Computed values

Compound	Symmetry	Method	Mean distance from Zn to its nearest neighbour [Å]
monoclinic BaZnOSe	Pm, No. 6	GGA-PBE	1.960